We ran HSE06 on a Cr dopant on a La site in hexagonal La2O3 (charge 0, spin 3/2, about Cs symmetry, nucleus: La with 7 O at 2.37 to 2.77 Å, 3.89 Å from the atom with the most spin, mean of 2 alike) (remark: hardly checked against measurements for such a metal; the isotropic part lacks core polarization) and found that its principal ¹³⁹La hyperfine coupling of smallest magnitude is -0.91 MHz, its intermediate-magnitude principal value of the ¹³⁹La hyperfine tensor is -1.30 MHz and its eigenvalue of the ¹³⁹La hyperfine interaction tensor with the largest absolute value is -1.63 MHz.